crystal, symmetry, system, method, remark, result
trigonal Mn8SeTe7, "P3m1, No. 156", on the lattice of Zn8SeTe7, r2SCAN, -, maximum site-projected spin moment 4.529 μ_B
rhombohedral Ca4SeTe3, "R3m, No. 160", -, HSE06, -, average electron effective mass 0.31 m_e
trigonal InAl3P3Sb, "P3m1, No. 156", on the lattice of GaAl3P3Sb, PBEsol, without LO-TO splitting, highest optical phonon frequency at Γ 469 1/cm
tetragonal Pt2AgIn, "P4/mmm, No. 123", -, r2SCAN, -, theoretical density 15.26 g/cm^3; average nearest-neighbor distance ⟨d_NN⟩ 2.840 Å; cell parameter a 4.141 Å; lattice parameter c 3.889 Å; average nearest-neighbor distance at the 12-coordinate Ag site 2.870 Å
Sr2CaAlN3, P4/mmm, -, r2SCAN, -, formation energy -0.81 eV per atom
tetragonal Ca2MgNP, "P4/mmm, No. 123", -, SCAN, -, cell volume per atom 18.6 Å³ per atom
La2Ir2Ni, Immm, +1.5% biaxial strain in the (001) plane, v2-sregTM, -, "near-Fermi-level density of states (DOS, window half-width ≈ 0.2 eV) 0.508 states/eV per atom"
cubic Co3Pt, "Pm-3m, No. 221", -, AM05, -, "near-Fermi-level density of states (DOS, window half-width ≈ 0.2 eV) 1.215 states/eV per atom; mean Fermi velocity ⟨v_F⟩ 3.294 10⁵ m/s; spin polarization near E_F -63.53 %; Hill-averaged shear modulus G_H 118.1 GPa; polycrystalline Young's modulus (Hill) 303.8 GPa; second-order elastic constant C11 326.9 GPa"
rhombohedral MgY2SnO6, "R-3, No. 148", -, PBEsol, -, K_0 111 GPa
rhombohedral Rb4SeTe, "R-3m, No. 166", -, HSE06, -, cell volume per atom 47.9 Å³ per atom
triclinic InBiSbTe, "P-1, No. 2", -, PET-OMat-S (machine-learned potential), -, "Hill-averaged shear modulus G_H 12.59 GPa; polycrystalline Young's modulus (Hill) 31.50 GPa; maximum phonon frequency at Γ (simulation cell) 142.8 1/cm; mixing enthalpy with respect to P-1 InSb2Te and P-1 InBi2Te -7.183 meV/atom; Poisson's ratio (Hill) 0.251; speed of sound (longitudinal, polycrystalline) 2.306 km s⁻¹"
monoclinic Sr4As2ClBr, "P2/m, No. 10", +1% biaxial strain in the (100) plane, r2SCAN, -, maximum first-shell bond length around chlorine 3.325 Å; lattice strain perpendicular to the (100) planes -0.859 %
HfW2C3, P-3m1, on the lattice of HfNb2C3, vdW-DF2, -, "near-Fermi-level density of states (DOS, window half-width ≈ 0.2 eV) 0.502 states/eV per atom"
cubic YPdAs, "F-43m, No. 216", -, PBEsol, -, m_h* (harmonic average over directions) 0.103 m_e; Hill-averaged shear modulus G_H 39.96 GPa; polycrystalline Young's modulus (Hill) 106.5 GPa; second-order elastic constant C11 149.3 GPa; second-order elastic constant C12 84.43 GPa
Ba2Rh2Zn, R-3m, -, HSEsol, -, cell volume per atom 32.5 Å³ per atom
orthorhombic YGaAl2N4, "Pmm2, No. 25", +3.6% uniaxial strain along [010], PBEsol, -, "strain-induced change in total energy 4.973 meV/atom; σ (uniaxial, tension positive) 3.366 GPa"